formula  space group  theory  remark  formation energy [eV/atom]
monoclinic HNaO₄Te  P2₁/c, No. 14  SCAN  doubtful: it includes the strain energy of another functional's geometry  -1.2
monoclinic Cs₄O₄Sn  C2/c, No. 15  revPBE  doubtful: it includes the strain energy of another functional's geometry  -1.3